The reaction O-H* + Zr(NMe2)4 → O-Zr(NMe2)3* + HNMe2 (first ligand exchange) on hydroxylated monoclinic HfO2(-111), with 2.3 terminal OH, 2.3 bridging OH and 2.3 H2O per nm² (1.31 nm² cell) was studied in r²SCAN+rVV10 (remark: not checked against measurements; other bonds change too), where its E_ads of the unreacted molecule (negative = bound) equals -1.65 eV, its reaction energy ΔE, separated reactants → separated products equals -2.00 eV and its energy of the adsorbed products relative to the separated reactants, before desorption equals -1.88 eV.
The reaction O-SiH2(NMe2)* + NH3 → O-SiH2(NH2)* + HNMe2 (co-reactant's ligand exchange; following O-H* + SiH2(NMe2)2 → O-SiH2(NMe2)* + HNMe2; the grafted Si is bonded to one O of the surface) on (101) surface of α-cristobalite SiO2 with 4.9 Q³ silanols per nm² (periodic cell with a 1.63 nm² cross section) was studied in transition-state theory on HSE06-D3(BJ)//r²SCAN+rVV10 (remark: r2SCAN+rVV10 missed its lab check on barriers; a higher saddle may lie on the way), where its log10 of the reaction rate per free site (s⁻¹) from the gas phase at 1 Torr and 100 °C equals -2.5, its log10 of the reaction rate per free site (s⁻¹) from the gas phase at 1 Torr and 200 °C equals -2.0, its log10 of the reaction rate per free site (s⁻¹) from the gas phase at 1 Torr and 300 °C equals -1.6, its log10 of the reaction rate per free site (s⁻¹) from the gas phase at 1 Torr and 400 °C equals -1.3, its common logarithm of the rate coefficient in s⁻¹ for reaction from the adsorbed state at T = 100 °C equals 0.0 and its common logarithm of the rate coefficient in s⁻¹ for reaction from the adsorbed state at T = 200 °C equals 2.2.